First-principles data

Q: What does rVV10 give for Ag2CoI4 in P-42m (spin spiral, turn angle 120°)?
A: The calculated energy gap is 0.7 eV.